DFT results

Formula	Space group	System	Method	Remark	Distance between Hf and its nearest neighbor N in the +1 charge state [angstrom]	off-center displacement of Hf (charge state +1) [angstrom]	Distance between Hf and its nearest neighbor N in the -3 charge state [angstrom]	off-center displacement of Hf (charge state -3) [angstrom]
Si₂CN₄	No. 41	Hf on the Si site (Hf_Si)	r²SCAN	this charge state isn't settled	2.00	0.27	2.00	0.65